Calculated properties

Within DFT-PBEsol, randomly placed Ru atoms on Ni sites in NiAl (nickel monoaluminide) in Pm-3m, #221 (6% of Ni sites, equivalent to 2.8 per 100 total lattice sites) is found to have a typical distance from Ru to the nearest Ru of 4.51 Å, a typical distance from Ru to the nearest Ni of 2.85 Å, a typical distance from Ru to the nearest Al of 2.51 Å, a typical distance from Ni to the nearest Ni of 2.84 Å, a typical distance from Ni to the nearest Al of 2.47 Å and a typical distance from Al to the nearest Al of 2.84 Å.